DFT results

| Crystal | Space group | System | Method | Remark | Result |
|---|---|---|---|---|---|
| hexagonal HfB$_{2}$ (hafnium diboride) | P6/mmm | solute Co atoms, rich limits from the elemental reference phases or the onset of spontaneous vacancy formation, neglecting secondary compound phases | PBEsol on r²SCAN geometries | the same calculation in r2SCAN missed its lab check; may not be converged with the cell's size; this route is in doubt | equilibrium activation energy of diffusion by Hf vacancies, from its most stable site (Hf-rich) 13.47 eV; equilibrium activation energy of diffusion by Hf vacancies, from its most stable site (B-rich) 6.64 eV |
| cubic HfC (hafnium monocarbide) | Fm$\bar{3}$m | solute Mo atoms, rich limits from the elemental reference phases or the onset of spontaneous vacancy formation, neglecting secondary compound phases | optB86b-vdW on r²SCAN geometries | the same calculation in r2SCAN missed its lab check; this route is in doubt | equilibrium activation energy of diffusion by Hf vacancies, from its most stable site (Hf-rich) 13.34 eV; equilibrium activation energy of diffusion by Hf vacancies, from its most stable site (C-rich) 11.92 eV |